Calculated properties

Fe11O16 (Cc, No. 9) by r²SCAN+U => calculated density 4.90 g/cc, energy relative to the most stable decomposition products 57 meV/atom
antiperovskite InMn3N by DFT (r2SCAN) => net spin moment 0.70 Bohr magnetons per atom; vs experiment: saturation moment per atom 0.618 μB (perovskite, ferromagnetic, per Mn atom)
FeMn2S3 (I4/mmm, No. 139) by DFT (r2SCAN) => formation energy from the elements -0.84 eV per atom
Ni4Co2B (Pbcm, No. 57) by DFT (r2SCAN) => net spin moment 0.00 Bohr magnetons per atom
Al2MgSe4 (I-4, No. 82) by r²SCAN+rVV10 => energy cost of selenium loss to the elemental solid 1.71 eV per Se atom
MgCu2O4 (Imma, No. 74) by r²SCAN+U => mean atomic volume 9.9 A^3/atom
SbS2F6 (C2, No. 5) by hybrid DFT (HSE06) => calculated direct gap E_g^dir 3.41 eV
Sn2F (I41/amd, No. 141), no spin by r²SCAN+rVV10 => mean atomic volume 26.2 A^3/atom
Mn2CoZn2LiO8 (Cmc21, No. 36) by r²SCAN+U => calculated bandgap energy 1.68 eV
Cu5Si2 (C2/m) by DFT (r2SCAN) => calculated density 7.39 g/cc, energy relative to the most stable decomposition products 27 meV/atom, cohesive energy per atom 4.16 eV per atom, DOS(E_F) 0.27 per eV per atom
CoTlCs2ICl5 (I4/mmm, No. 139) by r²SCAN+rVV10 => calculated density 4.47 g/cc, cohesive energy per atom 3.16 eV per atom
VScO3 (P63mc, No. 186) by r²SCAN+U (remark: the magnetic order is undecided) => net spin moment 0.40 Bohr magnetons per atom